Crystal; Space group; System; Theory; Remark; Result; measured
O3 Sn1 Ti1; P3̄1m; gap: HSE06; the Bethe-Salpeter equation (on r2SCAN's bands); -; "binding energy of the lowest singlet exciton by the Bethe-Salpeter equation 0.889 eV; height of the first bright exciton above the lowest singlet 0.000 meV; total oscillator strength of the first bright exciton 0.77 per nm³; best-polarised oscillator strength of the first bright exciton 1.1 per nm³; height of the lowest singlet exciton above the lowest triplet 85.1 meV"; -
La1 O6 Ta1 Zr1; P321; -; DFT (PBEsol); -; formation energy -3.3 eV/atom; -
K3 Sb1 Te3; P2₁3; -; r2SCAN+rVV10; -; magnetic moment 0.0 μB/atom; -
Ca2 Ge1 Pd3; R3̄m; -; DFT (PBEsol); -; resistivity at 300 K of a square wire 8 nm wide 19.7 μΩ cm; -
Lu2 Mo1 O6; C2/c; -; DFT (r2SCAN); -; volume 12 Å³/atom; -
Ag1 Sb1 Te2; P3m1; -; hybrid DFT (HSE06); -; formation energy -0.1 eV/atom; Ag1 Sb1 Te2 (Fm-3m): formation enthalpy = -44.5 kJ/mol (298 K, EMF)
Ag1 Au1 F4; C2/m; -; DFT (r2SCAN); -; "density 6.93 g/cm³; energy above competing phases 16 meV/atom; cohesive energy 2.91 eV/atom"; -
Ge1 Pb3 S4; P2₁3; -; r2SCAN, of the electrons alone, at long wavelengths; -; "refractive index 3.320; birefringence 0.000"; -
KBO2; R-3m; -; hybrid DFT (HSE06); -; "calculated least direct gap 6.25 eV; density 1.74 g/cm³; energy above competing phases 170 meV/atom"; KBO2 (R-3c): density = 2.3 g/cm³ (298 K)
BaPbZr2O6; R3; -; r2SCAN with spin-orbit coupling; -; "overall share of the conduction edge's spins on one axis in r2SCAN 50 %; valley splitting of the valence edge in r2SCAN 4 meV"; -
LiTlSe; Pnma; -; r2SCAN, averaged at 300 K; -; mean hole mass 0.62 mₑ; -
As3 H7 O18 Si1 Ta2; P1; -; DFT (r2SCAN); without LO-TO splitting; highest zone-center phonon 3713 cm-1; -
CaTiSiO5; C2/c; -; r2SCAN+rVV10; -; "density 3.57 g/cm³; energy above competing phases -35 meV/atom; cohesive energy 6.65 eV/atom"; density = 3.523 g/cm³ (sphene, 298 K, X-ray diffraction)
Tc1 Ti4; Pmmn; -; DFT (r2SCAN); -; "density 5.88 g/cm³; energy above competing phases 11 meV/atom; cohesive energy 5.25 eV/atom; states at Fermi level 1.07 per eV per atom"; -
Cu3VTe3Se; R3m; -; r2SCAN, of the electrons alone; -; "refractive index 3.095; birefringence 0.093"; -
In1 Mo3 Se3; P6₃/m; -; DFT (r2SCAN); -; "density 6.66 g/cm³; energy above competing phases -4 meV/atom; cohesive energy 4.36 eV/atom"; -